First-principles data

crystal & space group & method & remark & mixing energy relative to Ba2HfTiS6 and Ba2HfZrS6 in the P4mm structure [meV per atom] \\
\hline
Ba4Hf2ZrTiS12 & I4mm & DFT (LDA) & doubtful: the cell and its end members may not have kept one structure & 4.257 \\